Q: What does DFT (PBEsol) give for WC-type VN in P-6m2 (+3% uniaxial strain along [1-100], other dimensions held)?
A: The lowest optical phonon frequency at Γ (imaginary shown as negative) is 548.0 cm^-1.

Q: What does r2SCAN meta-GGA give for RbAgO in I4/mmm (-0.5% biaxial strain in the (001) plane)?
A: The electron effective mass m* is 0.57 m₀.

Task: estimate the r2SCAN meta-GGA result for Pt3NiGe2Si2 in Pm (+2.4% uniaxial strain along [001]).
Answer: calculated electronic band gap 0.00 eV

Q: What does DFT (PBE) give for Ta$_{2}$O$_{5}$ in Pmmn (+3% uniaxial strain along [001])?
A: The electron effective mass m* is 0.54 m₀.

Q: What does MACE-MPA-0 (machine-learned potential) give for IrO$_{2}$ in P4$_{2}$/mnm (+1.5% biaxial strain in the (001) plane)?
A: The lowest optical phonon frequency at Γ (imaginary shown as negative) is 133.0 cm^-1.

Task: estimate the DFT (PBE) result for Nb$_{2}$TaN$_{3}$ in P-3m1 (at 2.5 GPa).
Answer: density of states within about 0.2 eV of the Fermi energy 0.452 states/eV per atom

Task: estimate the GFN1-xTB (tight binding) result for GeSi$_{13}$ in R3m (-1% uniaxial strain along [1-100]).
Answer: volume per atom 22.0 Å3/atom

Task: estimate the PBE+U result for HfFeLi$_{2}$F$_{8}$ in I-4.
Answer: formation energy from the elements -3.47 eV/atom

Q: What does SevenNet-0 (machine-learned potential) give for Sc2In2Al3N7 in R3m (-3% biaxial strain in the (0001) plane)?
A: The volume per atom is 10.1 Å3/atom.

Task: estimate the DFT (PBEsol) result for GaMoAs in I4mm (+1.6% biaxial strain in the (110) plane).
Answer: density of states within about 0.2 eV of the Fermi energy 0.245 states/eV per atom, mean magnitude of the group velocity on the Fermi surface 3.593 10⁵ m/s, strain-induced change in total energy 8.815 meV atom⁻¹ and mean in-plane normal stress in the tension-positive convention 5.635 GPa

Q: What does DFT (PBE) give for Al$_{4}$Ba$_{2}$AsP$_{3}$ in P2$_{1}$ (-1% uniaxial strain along [100])?
A: The harmonic mean of the directional hole effective masses is 0.685 m₀, the strain-induced change in total energy is 0.443 meV atom⁻¹ and the longitudinal stress in uniaxial tension (+) or compression (−) is -0.556 GPa.

Q: What does r²SCAN+rVV10 give for HgPbSe$_{2}$ in P-6m2?
A: The formation energy from the elements is -0.19 eV/atom.